First-principles data

## VGaS₄ (Cmcm, #63), (110) face, 5.6 Å slab
PBEsol results
mean nearest-neighbour (NN) spacing: 2.139 Å
slab thickness d between the centres of the outermost atoms: 4.369 Å
minimum nearest-neighbour distance: 2.050 Å

## MoAs₂ (I4/mmm, #139), (100) face, 8.4 Å slab
PBEsol results
mean nearest-neighbour (NN) spacing: 2.623 Å
slab thickness d between the centres of the outermost atoms: 6.831 Å
minimum nearest-neighbour distance: 2.519 Å